Calculated properties

[r2SCAN+rVV10] melt-quenched amorphous Se50Sb36As14 (remark: a learned potential made the glass; this method failed its lab check; its conductivities tend to be low): Allen-Feldman thermal conductivity at 300 K = 0.164 W/(m K), thermal diffusivity at 300 K = 0.124 mm²/s
[r2SCAN+rVV10] melt-quenched amorphous Se27Te27Ag23Sb23 (remark: a learned potential made the glass; this method failed its lab check; its conductivities tend to be low): Allen-Feldman thermal conductivity at 300 K = 0.175 W/(m K), thermal diffusivity at 300 K = 0.125 mm²/s
[r2SCAN+rVV10] melt-quenched amorphous HfO2-La2O3-TiO2 (21.3 mol% TiO2 and 12.4 mol% La2O3, balance HfO2) (remark: a learned potential made the glass; this method failed its lab check; its conductivities tend to be low): Allen-Feldman thermal conductivity at 300 K = 0.791 W/(m K), thermal diffusivity at 300 K = 0.327 mm²/s
[r2SCAN+rVV10] melt-quenched amorphous Li2O/CaO-doped SiO2 (11.1 mol% Li2O and 6.7 mol% CaO) (remark: a learned potential made the glass; this method failed its lab check; its conductivities tend to be low): Allen-Feldman thermal conductivity at 300 K = 0.927 W/(m K), thermal diffusivity at 300 K = 0.500 mm²/s
[r2SCAN+rVV10] melt-quenched amorphous Al2O3-ZrO2 (42.5 mol% ZrO2, balance Al2O3) (remark: a learned potential made the glass; this method failed its lab check; its conductivities tend to be low): Allen-Feldman thermal conductivity at 300 K = 1.26 W/(m K), thermal diffusivity at 300 K = 0.499 mm²/s
[r2SCAN+rVV10] melt-quenched amorphous Se68Ge23As9 (remark: a learned potential made the glass; this method failed its lab check; its conductivities tend to be low): Allen-Feldman thermal conductivity at 300 K = 0.143 W/(m K), thermal diffusivity at 300 K = 0.113 mm²/s
[r2SCAN+rVV10] melt-quenched amorphous Se35As33Ge32 (remark: a learned potential made the glass; this method failed its lab check; its conductivities tend to be low): Allen-Feldman thermal conductivity at 300 K = 0.183 W/(m K), thermal diffusivity at 300 K = 0.125 mm²/s
[r2SCAN+rVV10] melt-quenched amorphous Si0.52C0.23H0.25 (ρ = 2.187 g/cm³) (remark: a learned potential made the glass; this method failed its lab check; its conductivities tend to be low): Allen-Feldman thermal conductivity at 300 K = 0.660 W/(m K), thermal diffusivity at 300 K = 0.365 mm²/s
[r2SCAN+rVV10] melt-quenched amorphous ZrO2-La2O3-HfO2 (19.4 mol% HfO2 and 14.3 mol% La2O3, balance ZrO2) (remark: a learned potential made the glass; this method failed its lab check; its conductivities tend to be low): Allen-Feldman thermal conductivity at 300 K = 0.859 W/(m K), thermal diffusivity at 300 K = 0.363 mm²/s
[r2SCAN+rVV10] melt-quenched amorphous Si0.1B0.78H0.12 (ρ = 2.146 g/cm³) (remark: a learned potential made the glass; this method failed its lab check; its conductivities tend to be low): Allen-Feldman thermal conductivity at 300 K = 0.973 W/(m K), thermal diffusivity at 300 K = 0.415 mm²/s
[r2SCAN+rVV10] amorphous Pb48Te52 oxide (remark: a learned potential made the glass; this method failed its lab check; its conductivities tend to be low): Allen-Feldman thermal conductivity at 300 K = 0.349 W/(m K), thermal diffusivity at 300 K = 0.191 mm²/s
[r2SCAN+rVV10] melt-quenched amorphous Ge40Te37Sb23 (remark: a learned potential made the glass; this method failed its lab check; its conductivities tend to be low): Allen-Feldman thermal conductivity at 300 K = 0.167 W/(m K), thermal diffusivity at 300 K = 0.127 mm²/s
[r2SCAN+rVV10] melt-quenched amorphous Si0.6C0.4 (ρ = 2.468 g/cm³) (remark: a learned potential made the glass; this method failed its lab check; its conductivities tend to be low): Allen-Feldman thermal conductivity at 300 K = 0.919 W/(m K), thermal diffusivity at 300 K = 0.492 mm²/s
[r2SCAN+rVV10] amorphous N50Si50 at 2.854 g/cm³ (remark: a learned potential made the glass; this method failed its lab check; its conductivities tend to be low): Allen-Feldman thermal conductivity at 300 K = 1.26 W/(m K), thermal diffusivity at 300 K = 0.625 mm²/s
[r2SCAN+rVV10] melt-quenched amorphous HfO2-SiO2-La2O3 (32.4 mol% SiO2 and 11.7 mol% La2O3, balance HfO2) (remark: a learned potential made the glass; this method failed its lab check; its conductivities tend to be low): Allen-Feldman thermal conductivity at 300 K = 0.668 W/(m K), thermal diffusivity at 300 K = 0.299 mm²/s
[r2SCAN+rVV10] amorphous Zn76Mg24 oxide (remark: a learned potential made the glass; this method failed its lab check; its conductivities tend to be low): Allen-Feldman thermal conductivity at 300 K = 0.796 W/(m K), thermal diffusivity at 300 K = 0.294 mm²/s